Simulation summary

hydroxylated (101) face of α-cristobalite SiO₂ with 4.9 OH nm⁻² present as single silanols, band of the bend of OH bonded to Si (mixed with the Si-O stretch of OH bonded to Si; motion of the slab's own bonds; the higher in wavenumber of 2 such; 4 modes per cell) at the reacting site before the step O-SiMe3* + WF6 → O-WF5* + SiMe3F (earlier: SiMe3(NMe2) binds at O-H and loses NMe2 as HNMe2), computational cell 1.6 nm² in area | r2SCAN+rVV10 (remark: such values missed their lab check in r2SCAN+rVV10) | intensity-weighted harmonic frequency ΣI_iω_i/ΣI_i 981 cm^-1